underdense amorphous InGaZnO₄ of density 5.24 g/cm³, Ga atom (neighbours O at 1.80, 1.80, 1.81 and 1.97 Å; nearest metal In at 3.00 Å; 2.84 Å from the defect) at an O vacancy (charge +2; the missing O was bonded to 1 In and 2 Ga; nearest metals Ga at 2.0 Å, In at 2.6 Å, Zn at 2.8 Å, Ga at 2.8 Å and Ga at 3.2 Å); r²SCAN (remark: not checked against measurements; a learned potential made the glass; includes a lasting rearrangement of the glass; without the cell's charged background, about 0.2 eV higher per unit of positive charge; with the core hole its sign may differ); initial-state Ga 1s binding-energy shift (relative to its element's mean in the defect-free film) -0.42 eV; initial-state Ga 1s binding-energy shift (relative to the same atom without the defect) 0.32 eV
single-silanol-terminated (101) surface of α-cristobalite SiO₂ with a hydroxyl density of 4.9 nm⁻², etch step (*NH)SiF3 + HF(g) + H2O(g) → *NH2 + H2O(g) + SiF4(g) (HF breaking the last Si-N back bond, with H2O as the proton's relay), simulation cell of 1.63 nm²; RPBE//r²SCAN+rVV10 (remark: r2SCAN+rVV10 missed its lab check on barriers; a lower path may exist; the reference surface relaxed to a lower form); transition-state energy (relative to the separated reactants) 0.41 eV
hexagonal La₂O₃, F-Sr pair (F_{O}–Sr_{La}), charge +1, spin 1/2, on the O site with 6 La at a mean 2.73 Å, about C1 symmetry, nucleus: Sr with 6 O at 2.38 to 2.83 Å and 1 F at 2.82 Å, part of the defect, 2.83 Å from the atom with the most spin; PBEsol on HSE06 geometries (remark: a lower, rearranged state exists); quadrupole coupling eQVzz/h of ⁸⁷Sr 52.1 MHz; net spin on the atom (in its Voronoi cell) -0.001 electrons
cubic NaCl (Fm3̄m, No. 225), tensile loading in the [110] direction, uniaxial stress state; r²SCAN (remark: past the first instability in r2SCAN); lowest phonon frequency (over a small supercell's wavevectors without the translations, negative if imaginary, at 22.5% tensile strain) -1.21 THz; lowest phonon frequency (over a small supercell's wavevectors without the translations, negative if imaginary, at 25% tensile strain) -2.00 THz
bare W(110) slab, Br atom (in Br2Ti; bonded to Ti, and to W of the surface; one of 2 alike) of reacted TiBr4 (split into Br2Ti (on W) and 2 × Br (on W)), coverage = 0.88/nm2; PBEsol ΔSCF on r²SCAN+rVV10 geometries (remark: its lab check passed, but had no case like this; other products may be lower); core-level Br 3d5/2 binding energy (from the Fermi level, calibrated to one measured line) 69.37 eV
In-Ga-Zn oxide (amorphous, 2:1:3 metal atomic ratio), Zn atom (bonded to 3 O; 3.88 Å from the defect) at interstitial H (charge -1; as H on metal; nearest metals Ga at 1.6 Å, Zn at 1.9 Å, Zn at 3.1 Å, In at 3.2 Å and In at 3.3 Å); LAK on r²SCAN geometries (remark: such values missed their lab check; a learned potential made the glass; usually not the lowest form at this charge; includes a lasting rearrangement of the glass); quadrupole coupling C_Q of ⁶⁷Zn 51.8 MHz
amorphous Nb2O5, one N2 molecule; rev-vdW-DF2 on r²SCAN+rVV10 geometries (remark: not checked against measurements; a learned potential made the glass; in some cells the energy may include a settling of the glass); solution energy at the lowest site (from the free gas, negative if bound, median over 5 cells) -0.16 eV
reaction RhCp(CO)2* → Rh(CO)2* + (Cp)* on Rh(211) precovered with 7.3 CO per nm², in-plane cell area 1.78 nm²; RPBE//rev-vdW-DF2 (remark: the barrier may be too high, as the path starts above the reactants' lowest state; the clean surface's value is doubtful); energy of the transition state less that on the clean surface, both relative to the gas 3.33 eV
GaF3(01-12) at its fivefold site, ligand transfer F* + SiCl4 → Cl* + SiFCl3, which hands Cl to a top Ga atom (originally bonded to 5 F; already with 1 Cl in place of as many F), 2.01 nm² cell; rev-vdW-DF2//r²SCAN+rVV10 (remark: not checked against measurements); adsorption energy before reaction (negative if bound) -0.42 eV
F-terminated m-HfO₂(1̄11) (18.3 F nm⁻²), ligand transfer F* + SiH4 → H* + SiH3F, which hands H to a top Hf atom (originally bonded to 5 F and 3 O), surface area of 1.31 nm² per cell; r²SCAN+rVV10 (remark: the product has a lower form; the starting site has a lower form; the surface is metastable, as it has a lower form); zero-point correction to the reaction energy (from the separated reactants to the separated products) 0.03 eV
reaction cyclo[CH(Si)CHCHCHCH]* → (Cp)* + Si* on Ni/Si-terminated NiSi(010) (axes b < a < c); RPBE//rev-vdW-DF2 (remark: not checked against measurements); reaction energy (each species adsorbed separately) -0.43 eV
dissociation of adsorbed CH₃OH to adsorbed CH₃ and OH on the Ru(0001) surface with CH₂CHCHCH₂ preadsorbed at a coverage of 2.0 nm⁻², in-plane cell area 1.02 nm²; rev-vdW-DF2 (remark: not checked against measurements); reaction energy (each species adsorbed separately) -0.84 eV
gas-phase abstraction Rh(MeCp)(chd) + F → Rh(cyclo[C(CH2)CHCHCHCH])(chd) + HF, chd: 1,3-cyclohexadiene; ωB97M-V//ωB97X-D3(BJ) (remark: this method missed its lab check on transition metals' reaction enthalpies); reaction enthalpy at 298 K -176.5 kJ/mol; Gibbs energy of reaction at 100 °C and 1 bar -183.0 kJ/mol; Gibbs energy of reaction at 200 °C and 1 bar -185.0 kJ/mol; Gibbs energy of reaction at 300 °C and 1 bar -187.0 kJ/mol; Gibbs energy of reaction at 400 °C and 1 bar -189.0 kJ/mol
interstitial O near the interface of orthorhombic Hf0.5Zr0.5O2(100) on amorphous SiO2, 1.6 Å into the orthorhombic Hf0.5Zr0.5O2 from interface 2, bonded to 2 Hf + 1 O + 1 Zr at charge +2, bonded to 1 Hf + 2 Zr at charge -2; HSE06 (remark: one site in one model; includes a wider rearrangement of the stack; the defect moves or rebonds away from this site; this method missed its lab check); transition level above valence band of orthorhombic Hf0.5Zr0.5O2 (0/-2) 2.14 eV; transition level below conduction band of orthorhombic Hf0.5Zr0.5O2 (0/-2) 3.43 eV; transition level above valence band of amorphous SiO2 (0/-2) 2.57 eV; transition level below conduction band of amorphous SiO2 (0/-2) 4.90 eV
wurtzite GaN, Mn-vacancy pair (Mn_{Ga}–V_{N}), charge -1, spin 2, about C1 symmetry, nucleus: Ga with 3 N at 1.96 to 2.00 Å, 2.82 Å from the atom with the most spin; r²SCAN on HSE06 geometries (remark: may be spin-contaminated; the isotropic part lacks core polarization; in a test radical the isotropic part was over 25% off the all-electron value); isotropic ⁶⁹Ga hyperfine coupling a -72.3 MHz; axial ⁶⁹Ga hyperfine coupling b (A∥ = a + 2b) -3.11 MHz
Re_2 cluster on monolayer MoTe₂, adsorbed without reacting with the surface; r²SCAN+rVV10 (remark: this method missed its lab check; rests on an intact structure that is metastable against reacting with the surface); energy of the heaped or upright form less the flat-lying form -0.62 eV